Calculated properties

## α-Al2O3 [R-3c], F_O–La_Al complex, defect charge of +1
r2SCAN results
remark: such values missed their lab check, which had only other elements
initial-state Al 2p core-level shift ΔE_B with respect to the perfect crystal for the atom at 2.3 Å from the defect centre: 0.71 eV
initial-state Al 2p core-level shift ΔE_B with respect to the perfect crystal for the atom at 2.5 Å from the defect centre: 0.48 eV
initial-state Al 2p core-level shift ΔE_B with respect to the perfect crystal for the atom at 2.9 Å from the defect centre: 0.71 eV